Computed values

According to HSEsol, PaRbS3 in Pnma has an E_f of -1.72 eV atom⁻¹.
At the DFT-r2SCAN level, Ba4CuN3 in P2/m shows an E_f of -0.49 eV atom⁻¹.
According to DFT-r2SCAN, Cu6In in P-3m1 has an E_f of 0.00 eV atom⁻¹.
According to DFT-r2SCAN, AgPd3Se in Pa-3 has an E_f of -0.19 eV atom⁻¹.